scalar-relativistic MP2 gives an isolated pair of neutral Na and Cu atoms (lowest electronic state found, classical scattering by the repulsive part of the potential, by centre-of-mass energy) (remark: not checked against measurements; less sure, as one determinant describes the pair poorly) a transport cross section at 100 eV of 2.73 Å², a transport cross section at 300 eV of 1.60 Å², a transport cross section at 1000 eV of 0.752 Å² and a transport cross section at 3000 eV of 0.345 Å².